Computed values

When the F_O–Ga_Zr complex in baddeleyite (zirconia) (charge -1, spin 1/2, on the O site with 3 Zr at a mean 2.09 Å, about C1 symmetry, nucleus: Zr with 7 O at 2.03 to 2.30 Å, 3.44 Å from the atom with the most spin) is calculated with PBEsol on HSE06 geometries (remark: this charge is never the stable one; the isotropic part is numerically unsure by about 3 MHz; the isotropic part lacks core polarization), the isotropic ⁹¹Zr hyperfine coupling a is 5.71 MHz.